Calculated properties

## clean Ru(0001), reaction Hacac → acac* + H* (by O-H scission; Hacac = acetylacetone (enol)), cell footprint 1.01 nm²
optB88-vdW//r2SCAN+rVV10 results
remark: not checked against measurements
E(adsorbed products) − E(separated reactants), with the surface annealed: -1.94 eV

## clean Mo(110), reaction HfI4 → HfI3* + I*, cell footprint 1.12 nm²
r2SCAN+rVV10 results
remark: not checked against measurements; the path is probably at a poor site
E(adsorbed products) − E(separated reactants), with the surface annealed: -5.37 eV